Computed values

When TiSi31 in I-43m is calculated with r2SCAN, the net magnetization is 0.00 μB/atom.
When the (112) surface of D022 TiAl3 in I4/mmm is calculated with r2SCAN+rVV10, the E_surf is 1.80 J m⁻².
We ran r2SCAN on CeMg2Ga2 in P4/mmm and found that its maximum magnetic moment on an individual atom is 1.00 μB, its magnetization is 0.00 T, its absolute spin polarisation at the Fermi level is 0.0 % and its FM stabilisation energy against the most favourable competing order is -8 meV per magnetic atom.
When a LiSc2Tc(331) slab in Fm-3m is calculated with r2SCAN, the E_surf is 1.43 J m⁻².
We ran r2SCAN on a LiSc2Re(111) slab in Fm-3m (another cut) and found that its E_surf is 1.34 J m⁻².
When BiGa15N16 in P3m1 is calculated with r2SCANh, the calculated energy gap is 1.38 eV.
We ran r2SCAN, against HSE06's band edges on interstitial C in zinc-blende InP in F-43m and found that its depth of the donor charge transition level from the CBM is 0.36 eV, its acceptor charge transition level referenced to the VBM is 0.99 eV and its trap depth of the deepest defect level, relative to the nearest band edge is 0.63 eV.
We ran r2SCAN on a Sc2Au3(110) slab in I4/mmm and found that its electron work function is 4.02 eV.
We ran r2SCAN on Ca15FeS16 in I4/mmm and found that its ΔHf is -2.31 eV atom⁻¹.
When YCu26 in Fm-3m is calculated with r2SCAN, the net magnetization is 0.00 μB/atom.
When hexagonal tantalum diboride is calculated with LDA, the mass per unit volume is 12.67 g/cc and the electronic density of states at the Fermi level N(EF) is 0.31 per eV per atom. In experiments on it, the density is 12.5 g/cm³ (given as specific gravity).
We ran HSE06 on Na7Lu8AuS16 in C2 and found that its ΔHf is -1.92 eV atom⁻¹.